Calculated properties

With PET-OMat-S (machine-learned potential), we obtain for the neutral C_i defect in TiNbGe4 (Amm2, #38) (relative to the pure elements, supercell of 30 atoms) a formation energy E_f of 2.7 eV.